Computed values

gas-phase dissociative ionization e⁻ + HfCpH3 → HfH3 + Cp⁺ + 2 e⁻ by CCSD(T)//ωB97X-D3(BJ) (remark: not checked against measurements) -> thermochemical threshold energy at 0 K 13.42 eV
gas-phase ion-pair formation e⁻ + Ta(NEt)Cl3 → TaCl3⁻ + NEt⁺ (rearranged) + e⁻ by r2SCAN-D4//ωB97X-D3(BJ) (remark: not checked against measurements; a ground state's spin is unsure) -> thermochemical threshold energy at 0 K 11.61 eV
fragmentation of a free RhH molecule into Rh⁺ + H⁻ by inelastic electron scattering by PBE0-D3(BJ)//ωB97X-D3(BJ) (remark: not checked against measurements; an atom's spin-orbit lowering may be too small) -> thermochemical threshold energy at 0 K 9.74 eV
CO⁺ + RuBr(CO)<sub>2</sub> + 2e⁻ fragmentation channel of gas-phase RuBr(CO)<sub>3</sub> under electron impact by PBE0-D3(BJ)//ωB97X-D3(BJ) (remark: not checked against measurements) -> thermochemical threshold energy at 0 K 15.31 eV
the gas-phase ion-pair formation e⁻ + RuCp2 → RuCp⁺ + Cp⁻ + e⁻ by B2GP-PLYP-D3(BJ)//ωB97X-D3(BJ) (remark: not checked against measurements) -> thermochemical threshold energy at 0 K 10.06 eV
e + SeO(OH) → O + Se(OH)+ + 2e (dissociative ionization, gas phase) by r2SCAN-D4//ωB97X-D3(BJ) (remark: not checked against measurements) -> thermochemical threshold energy at 0 K 13.42 eV
the gas-phase dissociative electron attachment e⁻ + GeMeBr → GeMe⁻ + Br by CCSD(T)//ωB97X-D3(BJ) (remark: not checked against measurements) -> thermochemical threshold energy at 0 K 2.70 eV
gas-phase DI process e⁻ + Ta(NH<sub>2</sub>)<sub>2</sub> → 2e⁻ + Ta(NH<sub>2</sub>)⁺ + NH<sub>2</sub> by r2SCAN-D4//ωB97X-D3(BJ) (remark: not checked against measurements; a ground state's spin is unsure) -> thermochemical threshold energy at 0 K 11.07 eV
gas-phase ion-pair formation e⁻ + TiMeF3 → TiMeF2⁺ + F⁻ + e⁻ by B2GP-PLYP-D3(BJ)//ωB97X-D3(BJ) (remark: not checked against measurements) -> thermochemical threshold energy at 0 K 11.03 eV
gas-phase DI process e⁻ + SiH<sub>2</sub>(NiPr<sub>2</sub>) → 2e⁻ + SiH<sub>2</sub>⁺ + NiPr<sub>2</sub> by ωB97M-V//ωB97X-D3(BJ) (remark: not checked against measurements) -> thermochemical threshold energy at 0 K 11.85 eV
the gas-phase dissociative ionization e⁻ + NFBr2 → NFBr + Br⁺ + 2 e⁻ by PBE0-D3(BJ)//ωB97X-D3(BJ) (remark: not checked against measurements) -> thermochemical threshold energy at 0 K 12.81 eV
dissociative electron attachment to gas-phase HCS yielding H⁻ and CS by B2GP-PLYP-D3(BJ)//ωB97X-D3(BJ) (remark: not checked against measurements) -> thermochemical threshold energy at 0 K 1.66 eV
gas-phase dissociative electron attachment e⁻ + MeC≡CMe → CH3CCCH2⁻ + H, parent molecule: 2-butyne by PBE0-D3(BJ)//ωB97X-D3(BJ) (remark: not checked against measurements) -> thermochemical threshold energy at 0 K 3.08 eV
gas-phase dissociative electron attachment e⁻ + TiF2(NMe2)2 → TiF(NMe2)2 + F⁻ by B2GP-PLYP-D3(BJ)//ωB97X-D3(BJ) (remark: not checked against measurements) -> thermochemical threshold energy at 0 K 2.86 eV
the gas-phase dissociative electron attachment e⁻ + B(CH2SiMe3)Cl2 → B(CH2SiMe3)Cl⁻ + Cl by PBE0-D3(BJ)//ωB97X-D3(BJ) (remark: not checked against measurements) -> thermochemical threshold energy at 0 K 4.68 eV
gas-phase dissociative ionization e⁻ + Si(allyl)(OMe)3 → Si(allyl)(OMe)2⁺ (rearranged) + OCH3 + 2 e⁻ by B2GP-PLYP-D3(BJ)//ωB97X-D3(BJ) (remark: not checked against measurements) -> thermochemical threshold energy at 0 K 11.07 eV
the gas-phase dissociative ionization e⁻ + CHF2 → CHF + F⁺ + 2 e⁻ by B2GP-PLYP-D3(BJ)//ωB97X-D3(BJ) (remark: not checked against measurements) -> thermochemical threshold energy at 0 K 22.27 eV
appearance of Cl⁺ from gaseous YCl<sub>2</sub>I under electron impact (co-products: YClI + 2 e⁻) by CCSD(T)//ωB97X-D3(BJ) (remark: not checked against measurements) -> thermochemical threshold energy at 0 K 18.23 eV
process MoH(CO)5(g) + e⁻ → Mo(CO)5(g) + H⁺(g) + 2e⁻ by r2SCAN-D4//ωB97X-D3(BJ) (remark: not checked against measurements) -> thermochemical threshold energy at 0 K 15.11 eV
the gas-phase dissociative electron attachment e⁻ + Te(OMe)2 → Te(OMe) + OCH3⁻ by B2GP-PLYP-D3(BJ)//ωB97X-D3(BJ) (remark: not checked against measurements) -> thermochemical threshold energy at 0 K 0.86 eV
the gas-phase dissociative ionization e⁻ + GeEt2Cl2 → GeEtCl2 + C2H5⁺ + 2 e⁻ by ωB97M-V//ωB97X-D3(BJ) (remark: not checked against measurements) -> thermochemical threshold energy at 0 K 11.20 eV
gas-phase dissociative electron attachment e⁻ + Hf(NMe2)(OH)2 → Hf(OH)2 + NMe2⁻ by ωB97M-V//ωB97X-D3(BJ) (remark: not checked against measurements) -> thermochemical threshold energy at 0 K 3.18 eV
gas-phase dissociative electron attachment e⁻ + Zr(iPr)(OMe)3 → Zr(OMe)3⁻ + iPr by r2SCAN-D4//ωB97X-D3(BJ) (remark: not checked against measurements) -> thermochemical threshold energy at 0 K 2.23 eV
gas-phase dissociative ionization e⁻ + AlH2(SMe) → AlH(SMe)⁺ + H + 2 e⁻ by CCSD(T)//ωB97X-D3(BJ) (remark: not checked against measurements) -> thermochemical threshold energy at 0 K 10.49 eV
appearance of F⁺ from gaseous SbHF<sub>2</sub> under electron impact (co-products: SbHF + 2 e⁻) by ωB97M-V//ωB97X-D3(BJ) (remark: not checked against measurements) -> thermochemical threshold energy at 0 K 22.04 eV
gas-phase DI process e⁻ + InF<sub>2</sub>(OH) → 2e⁻ + InF<sub>2</sub>⁺ + OH by B2GP-PLYP-D3(BJ)//ωB97X-D3(BJ) (remark: not checked against measurements) -> thermochemical threshold energy at 0 K 12.43 eV
the gas-phase dissociative electron attachment e⁻ + IrBr3 → IrBr2⁻ + Br by PBE0-D3(BJ)//ωB97X-D3(BJ) (remark: not checked against measurements) -> thermochemical threshold energy at 0 K -0.87 eV
gas-phase ion-pair dissociation e⁻ + TiCl<sub>2</sub>Br → TiClBr⁺ + Cl⁻ + e⁻ by CCSD(T)//ωB97X-D3(BJ) (remark: not checked against measurements) -> thermochemical threshold energy at 0 K 9.05 eV
gas-phase dissociative electron attachment e⁻ + GeCl3(Me-amd) → GeCl3 + Me-amd⁻, Me-amd: N,N'-dimethylacetamidinato by PBE0-D3(BJ)//ωB97X-D3(BJ) (remark: not checked against measurements) -> thermochemical threshold energy at 0 K 1.65 eV
the gas-phase dissociative ionization e⁻ + AgS → Ag⁺ + S + 2 e⁻ by r2SCAN-D4//ωB97X-D3(BJ) (remark: not checked against measurements) -> thermochemical threshold energy at 0 K 10.23 eV
dissociative electron attachment to gas-phase CHFCl yielding H⁻ and CFCl by r2SCAN-D4//ωB97X-D3(BJ) (remark: not checked against measurements) -> thermochemical threshold energy at 0 K 2.72 eV
Cl atom elimination from TiClI upon gas-phase electron capture to leave the TiI⁻ anion by B2GP-PLYP-D3(BJ)//ωB97X-D3(BJ) (remark: not checked against measurements) -> thermochemical threshold energy at 0 K 3.77 eV